First-principles data

With r²SCAN+rVV10, we obtain for spinel magnesium orthogermanate (110) with an orthorhombic barium titanate (010) overlayer an interfacial work of separation of 3.05 J m⁻², a minimum atom–atom distance between film and substrate of 1.77 angstrom and a potential step due to the interface dipole of -1.40 eV. With r²SCAN+rVV10, we obtain for β-PbF<sub>2</sub>(111) with a monoclinic Pd<sub>5</sub>B<sub>2</sub>(100) overlayer (remark: this method failed a lab check: work of separation) an interfacial work of separation of 0.87 J m⁻². Calculations on a La<sub>3</sub>Si gate electrode on a-HfO<sub>2</sub> with r²SCAN with HSE06 band edges (remark: a learned potential made the glass; doubtful) yield a Schottky barrier height for holes of 4.627 eV. Calculations on lithium(110)/dimolybdenum carbide (110) with r²SCAN+rVV10 yield an interfacial work of separation of 2.40 J m⁻², an adhesion energy W<sub>ad</sub> (capped at twice the metal's surface energy) of 1.10 J m⁻², an equilibrium wetting angle θ<sub>eq</sub> of 0 ° and an interfacial separation of 1.51 angstrom. With r²SCAN with hybrid band edges, we obtain for a-Sc<sub>0.8</sub>Al<sub>0.2</sub>O<sub>1.5</sub> on a germanium substrate (remark: a learned potential made the glass; this method failed its lab check) a conduction band offset (Sc<sub>0.8</sub>Al<sub>0.2</sub>O<sub>1.5</sub> relative to Ge) of 2.774 eV and a valence band offset (hole barrier) of 2.645 eV. Calculations on TaRu on ZnS(001) with r²SCAN yield an interfacial energy γ of 0.64 J m⁻². Calculations on a film of tetragonal Ta<sub>3</sub>B<sub>2</sub>(100) on orthorhombic scandium(III) sulfide (001) with r²SCAN+rVV10 with HSE06 band edges (remark: this method failed a lab check: a barrier's change between two metals on one substrate) yield a Schottky barrier height for electrons of 0.13 eV and a Schottky barrier height for holes of 1.80 eV. Calculations on a-BeO<sub>0.61</sub>N<sub>0.26</sub> on an InGaSb<sub>2</sub> substrate with r²SCAN with hybrid band edges (remark: a learned potential made the glass; this method failed its lab check) yield a conduction band offset (BeO0.61N0.26 relative to InGaSb2) of 3.756 eV and a valence band offset (hole barrier) of 2.709 eV.